Computed values

ordered Ga0.5Al0.5Sb0.75As0.25 (#42) was studied in LDA (remark: doubtful: it includes the strain energy of another functional's geometry), where its mixing energy relative to GaAlSb2 and GaAlAs2 in the P-4m2 structure equals 13.59 meV per atom.